Calculated properties

dissociation step Al(N(CH3)2)3Br(ad) → Al(N(CH3)2)3(ad) + Br(ad) on the Al-terminated γ-TiAl(110) slab
functional: rev-vdW-DF2
Al–Br distance in the transition state, breaking bond: 3.18 Å
ν‡ (magnitude of the imaginary frequency, fixed slab): 57 1/cm
net Bader charge of the adsorbate at the transition state: -1.23 e
zero-point vibrational energy correction to the forward reaction barrier: -0.05 eV